transition-state theory on rev-vdW-DF2//r²SCAN+rVV10 predicts that the reaction O-H* + AlMe2Cl → O-AlMeCl* + CH4 (first ligand exchange) on hydroxylated monoclinic ZrO2(-111), with 4.5 bridging OH per nm² (1.33 nm² cell) (remark: r2SCAN+rVV10 missed its lab check on barriers; a lower path may exist) has a log10 of the rate constant of crossing the barrier in s⁻¹ (from the adsorbed state, 100 °C) of 6.5, a log10 of the rate constant of crossing the barrier in s⁻¹ (from the adsorbed state, 200 °C) of 7.9, a log10 of the rate constant of crossing the barrier in s⁻¹ (from the adsorbed state, 300 °C) of 8.9 and a log10 of the rate constant of crossing the barrier in s⁻¹ (from the adsorbed state, 400 °C) of 9.5.

transition-state theory on RPBE//r²SCAN+rVV10 predicts that the reaction H* + H* → H2(g) (recombinative desorption) at neighbouring atoms of two dimers in one row (Si-H and Si-H) on H-covered Si(001)-2×1 (2.36 nm² cell) (remark: r2SCAN+rVV10 missed its lab check on barriers) has a log10 of the rate constant of crossing the barrier in s⁻¹ (400 °C) of -1.6, a log10 of the rate constant of crossing the barrier in s⁻¹ (600 °C) of 2.0, a log10 of the rate constant of crossing the barrier in s⁻¹ (800 °C) of 4.3 and a log10 of the rate constant of crossing the barrier in s⁻¹ (1000 °C) of 5.9.

transition-state theory on r²SCAN+rVV10 predicts that the reaction Mg(C5H5)2(g) + H* → MgC5H5* + C5H6(g) (exchange with a surface group; the molecule's C atom bonds to the surface group's H atom, and the rest of the molecule stays on the surface) at a surface N adatom on N-adatom 2×2 surface of Al0.25Ga0.75N(0001), covered with H (periodic surface cell, 1.04 nm²) (remark: not checked against measurements; a higher saddle may lie on the way; one random arrangement of the alloy; the products lie above the transition state; the saddle covers only a later part of the step) has a log10 of the rate constant of crossing the barrier in s⁻¹ (from the start of the path, 700 °C) of 6.3, a log10 of the rate constant of crossing the barrier in s⁻¹ (from the start of the path, 900 °C) of 7.4 and a log10 of the rate constant of crossing the barrier in s⁻¹ (from the start of the path, 1100 °C) of 8.2.

transition-state theory on rev-vdW-DF2//r²SCAN+rVV10 predicts that the etch step (*Ge)3GeF + HF(g) + H2O(g) → (*Ge)2GeF2 + *GeH + H2O(g) (HF breaking the Ge-Ge back bond, with H2O as the proton's relay) on Ge(111) surface with each topmost Ge atom bonded to one H atom (supercell cross-section 1.25 nm²) (remark: r2SCAN+rVV10 missed its lab check on barriers) has a log10 of the rate constant of crossing the barrier in s⁻¹ (from the adsorbed state, 25 °C) of -23.0, a log10 of the rate constant of crossing the barrier in s⁻¹ (from the adsorbed state, 250 °C) of -8.3 and a log10 of the rate constant of crossing the barrier in s⁻¹ (from the adsorbed state, 600 °C) of -0.5.

transition-state theory on HSE06-D3(BJ)//r²SCAN+rVV10 with a ωB97M-V cluster correction predicts that the reaction NH2* + aniline → NHPh* + NH3 (surface group's replacement) on (101)-oriented alpha-cristobalite SiO2 with a surface concentration of 4.9 NH2/nm2 (slab area 1.63 nm² per cell) (remark: not checked against measurements; the surface is metastable, as it has a lower form) has a log10 of the rate constant of crossing the barrier in s⁻¹ (from the adsorbed state, 100 °C) of -9.3, a log10 of the rate constant of crossing the barrier in s⁻¹ (from the adsorbed state, 200 °C) of -4.7, a log10 of the rate constant of crossing the barrier in s⁻¹ (from the adsorbed state, 300 °C) of -1.8 and a log10 of the rate constant of crossing the barrier in s⁻¹ (from the adsorbed state, 400 °C) of 0.3.

transition-state theory on r²SCAN+rVV10 predicts that the reaction H* + H* → H2(g) (recombinative desorption) at the two atoms of one dimer (C-H and C-H) on H-covered diamond(001)-2×1 (1.01 nm² cell) (remark: this method missed its lab check on barriers; a spin crossing wasn't calculated; its electronic state is in doubt; the saddle may be that of another motion) has a log10 of the rate constant of crossing the barrier in s⁻¹ (700 °C) of -7.0, a log10 of the rate constant of crossing the barrier in s⁻¹ (900 °C) of -3.1 and a log10 of the rate constant of crossing the barrier in s⁻¹ (1100 °C) of -0.4.

transition-state theory on r²SCAN+rVV10 predicts that the reaction N-Ta(NMe2)4* + NH3 → N-Ta(NH2)(NMe2)3* + HNMe2 (co-reactant's ligand exchange; following N-H* + Ta(NMe2)5 → N-Ta(NMe2)4* + HNMe2; the grafted Ta is bonded to one NH of the surface) on β-Si3N4(0001) with 6.0 surface NH2 and 6.0 surface NH species per square nanometre (periodic surface cell, 1.50 nm²) (remark: this method missed its lab check on barriers) has a log10 of the rate constant of crossing the barrier in s⁻¹ (from the adsorbed state, 300 °C) of 4.3 and a log10 of the rate constant of crossing the barrier in s⁻¹ (from the adsorbed state, 400 °C) of 5.3.

transition-state theory on HSE06-D3(BJ)//r²SCAN+rVV10 gives the reaction H* + H* → H2(g) (recombinative desorption) at neighbouring atoms of two dimers in one row (Si-H and Si-H) on Si(001)-2×1 surface with a single subsurface Ga atom beneath the reactive site, otherwise clean (periodic surface cell, 2.36 nm²) (remark: r2SCAN+rVV10 missed its lab check on barriers; a bare dimer is flat rather than buckled in some state) a log10 of the rate constant of crossing the barrier in s⁻¹ (400 °C) of -1.4, a log10 of the rate constant of crossing the barrier in s⁻¹ (600 °C) of 2.2, a log10 of the rate constant of crossing the barrier in s⁻¹ (800 °C) of 4.5 and a log10 of the rate constant of crossing the barrier in s⁻¹ (1000 °C) of 6.1.